At the DFT-LDA level, L21 TiRu2Si (+0.5% [110] uniaxial strain) shows a D(E) averaged from about 0.2 eV below to about 0.2 eV above EF of 0.036 states/eV per atom.

At the DFT-LDA level, Zr4HgC2Bi [#187] shows a D(E) averaged from about 0.2 eV below to about 0.2 eV above EF of 0.514 states/eV per atom.

According to r2SCAN meta-GGA, FeCo2Pd [#123] has a magnetic moment per atom of 1.7 μB per atom.

At the HSEsol level, SnSc2Te4 [#166] shows a calculated bandgap energy of 0.0 eV.